We ran hybrid DFT (HSE06) on CuAu-I GaAlAs2 and found that its computed least direct gap is 1.88 eV, its density is 4.46 g/cm³ and its energy above competing phases is 4 meV/atom. We ran r2SCANh on Mo3ReAsTe7 in Pm and found that its computed least direct gap is 0.35 eV and its density is 7.12 g/cm³. We ran r2SCANh on Bi12AuIn19O48 in P1 and found that its computed least direct gap is 2.91 eV, its computed band gap with spin-orbit coupling is 2.87 eV, its density is 7.98 g/cm³ and its energy above competing phases is 107 meV/atom. We ran hybrid DFT (HSE06) on Y2ZnSe4 in P6_3mc and found that its computed least direct gap is 1.78 eV and its computed band gap with spin-orbit coupling is 1.63 eV.